r²SCAN+rVV10 predicts that MoO2Cl2 adsorbed on a full inhibitor layer of dichlorodimethylsilane (bound by SiMe2Cl2 + H* → SiC2H6Cl* + HCl; 2.8 per nm²), less one molecule per cell, on a-SiO2 with an OH site density of 4.1 sites/nm² (1.45 nm² cell) (remark: one patch of a glass that a learned potential made; the slab has a lower form) has a closest approach of the molecule's Mo to any surface O atom of 2.32 Å, a vertical distance of the precursor's Mo above the undisturbed layer's highest heavy atom of -1.3 Å and a net molecular charge in the adsorbed state (Bader partitioning) of -0.08 e.